When tetragonal HgPd2Sc3 (P4/mmm) (in the Sc3Cu2Hg lattice) is calculated with vdW-DF-cx (remark: doubtful), the density of states within about 0.2 eV of the Fermi level is 0.834 states/eV per atom.
We ran OFR2 on tetragonal In4Fe5Mn (P4/mmm) and found that its density of states within about 0.2 eV of the Fermi level is 0.982 states/eV per atom, its spin polarisation near the Fermi level is -47.32 % and its largest spin moment on one atom is 2.247 μB.
When orthorhombic SnPdCuAu (Ama2) is calculated with PBEsol, the density of states within about 0.2 eV of the Fermi level is 0.373 states/eV per atom.
We ran TM on Ti2Co3Al (P4/mmm) (-0.75% biaxial strain in the (001) plane) and found that its density of states within about 0.2 eV of the Fermi level is 0.476 states/eV per atom, its spin polarisation near the Fermi level is 73.38 % and its largest spin moment on one atom is 1.043 μB.
We ran HSE06 on hcp Al (P63/mmc) and found that its density of states within about 0.2 eV of the Fermi level is 0.364 states/eV per atom and its mean Fermi velocity is 16.93 10⁵ m/s.
We ran SCAN on Ag3In2Sn2 (I4mm) (+1% biaxial strain in the (001) plane) and found that its density of states within about 0.2 eV of the Fermi level is 0.301 states/eV per atom.
We ran PBEsol on Nb7Ru (Im-3m) and found that its density of states within about 0.2 eV of the Fermi level is 1.050 states/eV per atom.
When cubic Ru2Sc (Fd-3m) is calculated with HSE06, the density of states within about 0.2 eV of the Fermi level is 0.596 states/eV per atom, the shear modulus (Hill average) is 44.71 GPa, the Young's modulus (Hill average) is 125.3 GPa, the elastic constant C11 is 245.6 GPa, the elastic constant C12 is 193.6 GPa and the elastic constant C44 is 64.23 GPa.
When tetragonal Ga5As2Bi3 (I-4m2) is calculated with r²SCAN-L, the density of states within about 0.2 eV of the Fermi level is 0.053 states/eV per atom.
We ran PBEsol on orthorhombic Ga2ScY5O2 (Amm2) (applied [010]–[100] shear of +4.5%) and found that its density of states within about 0.2 eV of the Fermi level is 0.722 states/eV per atom, its energy relative to the unstrained cell is 6.802 meV/atom and its shear stress is 2.449 GPa.
We ran r2SCAN on monoclinic PtTaS4 (P2/m) (pressure: 2 GPa) and found that its density of states within about 0.2 eV of the Fermi level is 0.534 states/eV per atom.
We ran rev-vdW-DF2 on orthorhombic Sn3Sc4Ge (Pmm2) and found that its density of states within about 0.2 eV of the Fermi level is 0.604 states/eV per atom.
When Ti5MnRh4 (P4/mmm) is calculated with r2SCAN, the density of states within about 0.2 eV of the Fermi level is 0.666 states/eV per atom.
When tetragonal Ni2PdPtMn2 (P4/mmm) is calculated with HSE06, the density of states within about 0.2 eV of the Fermi level is 0.336 states/eV per atom, the spin polarisation near the Fermi level is -34.92 % and the largest spin moment on one atom is 4.098 μB.
When orthorhombic ScGe2 (scandium digermanide) (Cmcm) (applied [100]–[001] shear of +1.12%) is calculated with v2-sregTM, the density of states within about 0.2 eV of the Fermi level is 0.394 states/eV per atom.
When FeMnNi3 (Cmcm) (at 2.5 GPa) is calculated with r2SCAN, the density of states within about 0.2 eV of the Fermi level is 0.496 states/eV per atom, the spin polarisation near the Fermi level is -41.82 % and the largest spin moment on one atom is 3.708 μB.
We ran r²SCAN+rVV10 on tetragonal Ni4HfS4 (I-42m) (+1% biaxial strain in (110), no Poisson relaxation) and found that its density of states within about 0.2 eV of the Fermi level is 0.845 states/eV per atom, its energy relative to the unstrained cell is 2.402 meV/atom and its mean in-plane stress, positive in tension is 2.389 GPa.
We ran N12 on Co3Ga2In2 (R-3m) (+1.5% biaxial strain in the (10-10) plane) and found that its density of states within about 0.2 eV of the Fermi level is 0.879 states/eV per atom.
We ran revTPSS on Pt7Pd (Fm-3m) (at 3 GPa) and found that its density of states within about 0.2 eV of the Fermi level is 1.846 states/eV per atom.
When MgTaPd2 (Cmmm) (on the lattice of MgZrPd2) is calculated with r2SCAN, the density of states within about 0.2 eV of the Fermi level is 0.705 states/eV per atom.
We ran MS-PBEl on triclinic InAu3Ag (P-1) (remark: doubtful) and found that its density of states within about 0.2 eV of the Fermi level is 0.284 states/eV per atom.
When orthorhombic Ni3Co2Fe2 (Cmmm) is calculated with PBEsol, the density of states within about 0.2 eV of the Fermi level is 0.719 states/eV per atom, the spin polarisation near the Fermi level is -41.15 % and the largest spin moment on one atom is 2.593 μB.
We ran PBEsol on monoclinic GaAlRh2Ir2Ca4 (C2) and found that its density of states within about 0.2 eV of the Fermi level is 0.419 states/eV per atom.
We ran PBEsol on monoclinic TaNb2SiGe5 (C2) (under biaxial strain of -1.2% in the (001) plane) (remark: doubtful) and found that its density of states within about 0.2 eV of the Fermi level is 0.398 states/eV per atom.
We ran r2SCAN on trigonal GaTaZrC (P-3m1) and found that its density of states within about 0.2 eV of the Fermi level is 0.285 states/eV per atom.
We ran HSE06 on tetragonal NpSbTe (P4/nmm) and found that its density of states within about 0.2 eV of the Fermi level is 0.153 states/eV per atom, its spin polarisation near the Fermi level is -16.57 % and its largest spin moment on one atom is 3.776 μB.
When tetragonal Fe2CoMgB (P4/mmm) is calculated with PBEsol, the density of states within about 0.2 eV of the Fermi level is 0.756 states/eV per atom, the spin polarisation near the Fermi level is -88.82 % and the largest spin moment on one atom is 1.700 μB.
When cubic AlFeMn6O2 (Fm-3m) is calculated with LDA+U, the density of states within about 0.2 eV of the Fermi level is 0.560 states/eV per atom, the spin polarisation near the Fermi level is -18.28 % and the largest spin moment on one atom is 3.804 μB.
When tetragonal Ru3CrLa2P4 (P-4m2) is calculated with r2SCAN (remark: doubtful), the density of states within about 0.2 eV of the Fermi level is 0.514 states/eV per atom.
We ran BEEF-vdW on tetragonal Al3ZnCo4 (P4/mmm) and found that its density of states within about 0.2 eV of the Fermi level is 0.341 states/eV per atom.
When hexagonal SnAg3 (P6_3/mmc) is calculated with LDA (VWN), the density of states within about 0.2 eV of the Fermi level is 0.277 states/eV per atom.
When orthorhombic Ga2Hf (Cmcm) is calculated with optB88-vdW (remark: doubtful), the density of states within about 0.2 eV of the Fermi level is 0.529 states/eV per atom.